First-principles data

With PBEsol at r²SCAN's lattice, we obtain for a Si atom occupying a Hf lattice site paired with a Ba atom occupying a Hf lattice site in m-HfO₂ (q = -2, point group C1) an interatomic distance d_Si–O from the defect Si, averaged over 2 adjacent O atoms of 1.672 angstrom. With RPBE at r²SCAN's lattice, we obtain for Si on Ga's site next to a vacancy of Ga in InGaZnO4 [P2/m] (Ga and Zn ordered in rows, charge -2, C1 symmetry) an interatomic distance d_Si–O from the defect Si, averaged over 2 adjacent O atoms of 1.637 angstrom.